Simulation summary

When the reaction Rh(EtCp)(chd)* → Rh(cyclo[C(CHCH3)CHCHCHCH])(chd)* + H* on Rh(111) precovered with 7.6 O per nm² (1.57 nm² cell, chd: 1,3-cyclohexadiene) is calculated with rev-vdW-DF2 (remark: this method missed its lab check on clean surfaces' barriers; the layer rearranges into a lower form than its reference; includes a transfer of charge that depends on the cell, and is probably overstated; the layer has a lower arrangement that the search missed; the barrier may be too high, as the path starts above the reactants' lowest state; counts from the reactant's rearranged layer; the top may be too high, as its layer is in a higher form than the reactant's; the search may have missed a lower arrangement of the layer), the transition-state energy relative to the adsorbed reactant is 0.70 eV.